DFT results

* Rb2PdAgF6 in Fm-3m: HSE06 energy of formation -1.92 eV per atom
* AgZnGaS3 in Cm: PBEsol (remark: doubtful) hole mass (harmonic mean over directions) 1.054 m_e
* MgAg2Cu in I4/mmm: r²SCAN+SOC energy of formation -0.05 eV per atom
* ZnO in R3m: HSE06 lattice constant a 3.243 Å, lattice constant c 23.60 Å, density 5.659 g/cm³, mean distance to the nearest neighbour 1.978 Å, mean distance from O to its 4 nearest neighbours 1.979 Å [lab value: ZnO (zincite, P63mc): density 5.67 g/cm³]
* LiAgAsCl6 in C2: r²SCAN+SOC volume 26.0 Å³ per atom
* SrNiAu2 in R3m: PBEsol lowest optical phonon at the zone centre (negative if imaginary) 62.18 cm⁻¹
* SnO2 in I-42d: r²SCAN0 computed smallest direct gap 5.211 eV [lab value: SnO2 (rutile, P42/mnm): band gap 3.5 eV]
* chalcopyrite AgGaS2, +1.5% biaxial strain in the (110) plane: DD-r²SCANH computed band gap 2.53 eV [lab value: unstrained AgGaS2 (chalcopyrite, I-42d): band gap 2.55 eV]
* SrPb3S4 in R-3m, -0.5% uniaxial strain along [1-100]: r²SCAN+rVV10 volume 26.5 Å³ per atom
* YOsGe3 in I4mm: r2SCAN (remark: without LO-TO splitting) top optical phonon 290 cm⁻¹
* Cd3HgTl4Cl4 in I-42m, +1.2% biaxial strain in the (001) plane: HSE06 (remark: doubtful) density of states within about 0.4 eV of the Fermi level 0.085 states/eV per atom
* CsMgAgSe2 in Cmme: optPBE-vdW bulk modulus 20 GPa